At the r²SCAN level, monoclinic SrIrF$_{6}$·2H$_{2}$O (P2$_{1}$/c, monoclinic) shows a V$_{zz}$(Sr) of 3.20 ×10²¹ V/m², a η$_{Q}$(Sr) of 0.34, an unsigned quadrupole coupling constant (QCC) of Sr of 23.6 MHz and a highest zero-field quadrupole resonance frequency of the Sr nuclei of 3.90 MHz.
At the r²SCAN level, monoclinic K$_{4}$Ba$_{3}$PaO$_{8}$ (C2/m, monoclinic) shows a shortest Pa–O bond length of 2.23 Å, a shortest Ba–O bond length of 2.44 Å and a shortest K–O bond length of 2.76 Å.